Calculated properties

crystal; symmetry; case; functional; remark; result; lab value
orthorhombic NiGe; -; (110) surface, d_slab = 5.8 Å; DFT-PBEsol; -; density of electronic states g(E) within roughly 0.2 eV on either side of the Fermi level 0.551 states/eV per atom; -
vacancy-ordered double perovskite PtRb2Cl6; -; Sr_Rb defect, site fraction 1/8; SevenNet-l3i5 (machine-learned potential); -; substitution energy E_sub -2.2 eV; -
Zn7Pd; No. 225; Co_Pd defect, site fraction 1/4; DFT (LDA); doubtful: it includes the strain energy of another functional's geometry; substitution energy E_sub 0.8 eV; -
ZnSr2Ge2OS6; No. 113; -; SevenNet-0 (machine-learned potential); -; "second-order elastic constant C44 17.33 GPa; Voigt-Reuss-Hill Poisson ratio ν_VRH 0.294; longitudinal wave velocity of the polycrystalline aggregate 4.377 km s⁻¹; transverse sound velocity vt of the polycrystalline aggregate 2.366 km s⁻¹; Debye temperature (elastic) 273.7 K"; -
CuMo4Nb5; No. 123; -; r2SCAN+SOC; -; density of electronic states g(E) within roughly 0.4 eV on either side of the Fermi level 0.762 states/eV per atom; -
SnCa2O4; No. 55; vanadium atom occupying a Sn lattice site, site fraction 1/4; DFT-HSE06; -; "calculated largest energy gap near the Fermi level 3.709 eV; calculated energy gap between occupied and unoccupied states 3.709 eV; total spin magnetic moment of the cell 1 μB; maximum local spin moment 0.853 μB"; undoped SnCa2O4 (Pbam): band gap 5.05 eV
Ta2Ca2O7; No. 12; Mo_Ta defect, site fraction 1/6; DFT-r2SCAN; -; total spin magnetic moment of the cell 1 μB; -
Ba3IrO6; -; (010) film, about 12 Å thick (on the ordered crystal's own axes), with Se for the outermost O; DFT-HSE06; -; E_vac − E_VBM 4.6 eV; -
InNi2La; No. 51; Mg_In defect, site fraction 1/8; DFT-HSE06; -; substitution energy E_sub 0.6 eV; -
ZnCaSrN2; No. 107; -; DFT-HSE06; -; "a 3.728 Å; cell length c 12.70 Å; crystal density 4.160 g/cc; average distance from each atom to its closest neighbor 2.079 Å; mean separation ⟨d⟩ between strontium and its 5 closest neighbors 2.614 Å"; -
Ti2N; No. 162; (11-20) surface, d_slab = 10.2 Å; DFT-PBEsol; -; electron work function 3.2 eV; -
Y6BSe3S2; No. 12; -; DFT-PBEsol; -; calculated band gap Eg 0.0 eV; -
MgCu2SiS3Se; Cm; O substituting for S (site 1 of 2), 1 in 15; BEEF-vdW; doubtful: it includes the strain energy of another functional's geometry; substitution energy E_sub -1.9 eV; -
ZnSnSbBi; No. 160; (11-20) surface, d_slab = 4.5 Å; DFT (LDA); -; electron affinity (EA) 4.3 eV; -
ZnAgPS2O2; No. 5; -; DFT (LDA); doubtful: it includes the strain energy of another functional's geometry; formation energy -1.1 eV per atom; -
In2AuLa3Mg3; No. 157; neutral Mg_In defect, supercell of 27 atoms; TM; -; density of electronic states g(E) within roughly 0.4 eV on either side of the Fermi level 0.890 states/eV per atom; -
Al3InSc3N7; No. 8; Pb_Sc defect (site 3 of 3), site fraction 1/9; MACE-MPA-0 (machine-learned potential); -; substitution energy E_sub 6.6 eV; -
Al2ZnPdSc4; No. 166; neutral V_Zn defect, supercell of 32 atoms; DFT-r2SCAN; -; density of electronic states g(E) within roughly 0.4 eV on either side of the Fermi level 0.630 states/eV per atom; -
GaCu2Ni3; No. 65; (100) surface, d_slab = 3.7 Å; DFT (LDA); -; electron work function 5.0 eV; -
ScTiIrNi; F-43m; (110) surface, 6.6 Å film; DFT-PBEsol; -; density of electronic states g(E) within roughly 0.2 eV on either side of the Fermi level 0.869 states/eV per atom; -
AuPd2Si4; No. 166; Al_Si defect (7-fold site), site fraction 1/28; DFT-PBEsol; -; substitution energy E_sub -0.5 eV; -
HfLi2Cl6; -; Se_Cl defect in a sheet, site fraction 1/24; HSE12s; -; electron affinity (EA) 5.8 eV; -
PtTi2Ge2; No. 127; -; DFT-HSE06; -; volume per atom 16 Å³ per atom; -
PuIr2; Fd-3m; -; BEEF-vdW; -; "density of electronic states g(E) within roughly 0.4 eV on either side of the Fermi level 2.091 states/eV per atom; spin polarisation in the vicinity of the Fermi level 76.18 %; maximum local spin moment 5.124 μB"; -